Calculated properties

When an O monovacancy in monoclinic zirconia in P21/c is calculated with HSE (remark: at or just beyond a band edge in HSE06), the double acceptor level (2-/-) above Ev is 5.28 eV and the double acceptor level (2-/-) below Ec is -0.07 eV.